First-principles data

bond scission in HCO* yielding CH* + O* on hexagonal MoSi2(10-11) terminated by Si atoms; RPBE//rev-vdW-DF2; activation barrier from the adsorbed reactant 0.48 eV
the reaction CHCCHCCCH* → CHCCCHCC* + H* on Ru(10-11); RPBE//rev-vdW-DF2; activation barrier from the adsorbed reactant 0.84 eV